Calculated properties

## Zr3Ti2TaN6 in C2/m, no. 12
DFT-PBEsol results
density of states within about 0.4 eV of the Fermi level: 0.384 states/eV per atom

## SrPd12 in Immm, no. 71
r2SCAN-L results
density of states within about 0.4 eV of the Fermi level: 1.381 states/eV per atom

## Zn2PSb2As in Cc, no. 9
DFT-r2SCAN results
density of states within about 0.4 eV of the Fermi level: 0.118 states/eV per atom
energy of mixing from Zn2PSb3 and Zn2PAs3 in the Cmc21 structure: -2.832 meV/atom

## Ba3FeSn2O9 in P-3m1, no. 164
DFT-HSE06 results
density of states within about 0.4 eV of the Fermi level: 0.080 states/eV per atom
spin polarisation near the Fermi level: 98.86 %
largest spin moment on one atom: 3.776 μB

## Mg2Pd3Sn3 in P6_3/mcm, no. 193, Cd_Mg defect, 1-in-8 replacement
rMS-RPBEl results
density of states within about 0.4 eV of the Fermi level: 0.328 states/eV per atom

## Ag5In2Sn in Pmmm, neutral Ag vacancy (site 2 of 4), 32-atom cell
DFT-r2SCAN results
remark: doubtful: the k-mesh, or the interpolation on it, may be too coarse
density of states within about 0.4 eV of the Fermi level: 0.321 states/eV per atom

## Zr6Al2GaN3 in C2/m, no. 12
DFT-r2SCAN results
density of states within about 0.4 eV of the Fermi level: 0.359 states/eV per atom
shear modulus (Hill average): 84.76 GPa
Young's modulus (Hill average): 213.3 GPa
energy of mixing from Zr2GaN and Zr2AlN in the R-3m structure: 4.771 meV/atom
Poisson's ratio (Hill average): 0.258
longitudinal speed of sound in a polycrystal: 6.553 km/s

## Ca3LaAu4 in Im-3m, neutral Ca interstitial, 32-atom cell
WC results
density of states within about 0.4 eV of the Fermi level: 0.664 states/eV per atom